Calculated properties

When Na3LiZr2Se6 in #12 is calculated with DFT-LDA (remark: doubtful: it includes the strain energy of another functional's geometry), the energy of mixing ΔE_mix (reference states: Na2ZrSe3 and Li2ZrSe3, both in space group C2/m) is 8.926 meV/atom.